Calculated properties

compound, symmetry, system, theory, remark, energy of formation ΔEf at the BEEF-vdW level [eV/atom], BEEF-vdW ensemble standard deviation of the formation energy [eV/atom], spread of ΔE = E − E(competing-phase mixture) [meV per atom], ensemble fraction with E < E(competing-phase mixture) [%]
beta-KSiH3, -, compare: mixture, BEEF-vdW, relaxed again to a volume 9% larger than its try's, -0.144, 0.093, 21, 23
orthorhombic hafnium silicide Hf3Si5, "Cmcm, no. 63", compare: mixture, BEEF-vdW, -, -0.593, 0.194, 54, 51
AlC, R-3m, compare: mixture, BEEF-vdW, -, -0.034, 0.225, 29, 2